Within r²SCAN, Ho5 P1 S4 (I4/m) (remark: 4f moments left out) is found to have a net magnetization of 0.00 Bohr magnetons per atom. Within r2SCAN+U, O8 Sn1 V3 (P1) is found to have a bulk modulus K of 207 GPa. Within r²SCAN, manganese titanate-I (remark: without scattering by spins) is found to have a lattice thermal conductivity κ_a at 300 K from r2SCAN BTE calculations of 8.21 W/m·K, a lattice thermal cond. κ_latt ∥ b (T = 300 K, r2SCAN, Boltzmann eq.) of 8.21 W/m·K, a κ_L along c at 300 K (r2SCAN-BTE) of 7.16 W/m·K, a direction-averaged phonon thermal conductivity of the isotopically pure crystal at 300 K from the Boltzmann transport equation with r2SCAN of 7.87 W/m·K and a lattice thermal conductivity along the most conductive direction at 300 K (BTE, r2SCAN) of 8.21 W/m·K. Measurements on Ba2 Bi1 In1 Se5 (Cmc21) find a band gap of 1.4 eV. Within r2SCAN+rVV10, Ba2 Bi1 In1 Se5 (Cmc21) is found to have a calculated bandgap of 1.41 eV. Within r²SCAN, Au1 Si1 Y1 (P-62m) is found to have a formation enthalpy of -0.85 eV atom⁻¹. A (10-11) slab of Hf1 Se1 (P-6m2) was studied in r2SCAN+rVV10, where its surface formation energy equals 1.71 J/m2. Within TASK, Cu1 S3 Sb1 (R-3) is found to have a calculated difference between the minimum direct gap and the fundamental gap with the TASK functional of 0.00 eV. Within HSEsol, pyrochlore cadmium pyroniobate is found to have a net magnetization of 0.00 Bohr magnetons per atom.